Computed values

Sr-doped monoclinic Hf0.75Zr0.25O2 (P21/c) with Sr on 3.12% of cation sites and charge-compensating vacancies on 1.56% of O sites, fully relaxed, single Hf23Zr8SrO63 SQS by r²SCAN+rVV10 → effective coordination number of O 3.4, mean bond length of O 2.131 Å
water attack on Si(SiH3)3-H (a cluster analogue of silicon) with Si–H bond rupture in aqueous media, associative reaction in pure water with 3 more waters included explicitly by PBE0-D3(BJ)/SMD//B3LYP-D4 (remark: this method missed its lab check; in ωB97M-V/SMD it lies below a neighboring minimum, so is no barrier from that side) → Gibbs energy of the first transition state relative to the separated reactants (Si-O forms and 2 H transfers, 25 °C) 114.2 kJ/mol
amorphous ternary oxide containing indium and gallium in a mole ratio of 1 to 1, O atom (bonded to 1 In and 2 Ga; 3.02 Å from the defect) at an O vacancy holding one H (charge +1; as H on metal; the missing O was bonded to 1 In and 2 Ga; nearest metals Ga at 1.8 Å, In at 2.0 Å, Ga at 2.7 Å, Ga at 3.0 Å and In at 3.2 Å) by HSE06 on r²SCAN geometries (remark: such values missed their lab check; a learned potential made the glass; the sign means little, as η is near 1) → quadrupole coupling C_Q of ¹⁷O 3.76 MHz
4H-SiC [P63mc], vacancy of C next to a vacancy of C, on the hexagonal site of C and the quasi-cubic site of C, net spin 1 μB at charge +3 and 0 μB at charge +2 by DD-r²SCAN (remark: the pair isn't bound at some charges) → transition level above valence band (+3/+2) 0.64 eV, transition level below conduction band (+3/+2) 2.87 eV
the gas-phase dissociative electron attachment e⁻ + WO(OH)2 → W(OH)2⁻ + O by CCSD(T)//ωB97X-D3(BJ) (remark: not checked against measurements) → thermochemical threshold energy at 0 K 7.10 eV
amorphous InGaZnO4 (cooled at 270 K/ps), Ga atom (neighbours O at 1.82, 1.82, 1.84 and 1.91 Å; nearest metal Zn at 2.99 Å; 4.48 Å from the defect) at an O vacancy (charge +1; the missing O was bonded to 1 In and 3 Zn; nearest metals In at 1.8 Å, Zn at 2.2 Å, Zn at 2.4 Å, Zn at 2.5 Å and Ga at 3.5 Å) by LAK on r²SCAN geometries (remark: not checked against measurements; a learned potential made the glass; it may ionize in a larger cell; the isotropic part lacks core polarization; this form is never the stable one in HSE06) → isotropic ⁶⁹Ga hyperfine coupling 121 MHz, principal ⁶⁹Ga hyperfine value (smallest in size) 116 MHz, principal ⁶⁹Ga hyperfine value (middle in size) 117 MHz, principal ⁶⁹Ga hyperfine value (largest in size) 129 MHz
Al0.75Sc0.25N, layered hexagonal, buckling suppressed by constraint, La dopant on 8.33% of cation sites, epitaxially strained to the (0001) plane of the wurtzite phase at +1% biaxial strain, single Al32Sc12La4N48 SQS by r²SCAN (remark: not checked against measurements) → lattice constant a 3.329 Å, lattice constant c 4.659 Å
AlN (wurtzite), Zn content 16.7% and Ta content 8.33% of cation sites, fully relaxed, single Al36Zn8Ta4N48 SQS, single domain by r²SCAN+rVV10 (remark: not checked against measurements) → elastic constant C11 349 GPa, elastic constant C12 139 GPa, elastic constant C13 113 GPa, elastic constant C33 324 GPa, elastic constant C44 100 GPa